First-principles data

We ran r²SCAN on GeLi2O4Zn in No. 31 and found that its mean electron effective mass is 0.39 m_e. We ran HSE06 on a (100)-oriented surface of As4SiSnZn2 in No. 121 (14.2-Å-thick slab) and found that its surface energy is 0.8 J/m2.